DFT results

alpha-quartz SiO2 (P3_221), Ga_Si–Ga_Si pair, charge -1, spin 1/2, about C1 symmetry, nucleus: Ga with 4 O at 1.78 to 1.90 Å, part of the defect, 1.9 Å from the atom with the most spin by PBEsol on HSE06 geometries → quadrupole coupling eQVzz/h of ⁶⁹Ga 28.4 MHz, net spin on the atom (in its Voronoi cell) -0.006 electrons